Calculated properties

HfZr$_{3}$O$_{8}$ (space group I$\bar{4}$2m, tetragonal), neutral Zr vacancy defect (site 1 of 2), 24-atom cell, μ$_{i}$ = μ$_{i}$(pure element) by DFT-PBEsol => E$_{f}$ 16.9 eV
Ga$_{4}$AlAs$_{5}$ (space group I$\bar{4}$, tetragonal), neutral Al on the Ga site, 30-atom cell, μ$_{i}$ = μ$_{i}$(pure element) by DFT-PBEsol => E$_{f}$ -0.2 eV